Calculated properties

Compound	Symmetry	Case	Functional	Result
monoclinic hafnia	-	defect pair of Sr at the Hf position and Si at the Hf position, charge -2, C1 symmetry	HSE06 at r2SCAN's lattice	mean distance from Si to 3 O neighbours (for the defect's Si) 1.645 Å
cubic Y2O3	Ia-3	Si on Y's site, charge -1, C1 symmetry	r2SCAN	mean distance from Si to 3 O neighbours (for the defect's Si) 1.701 Å; net spin moment 0 μB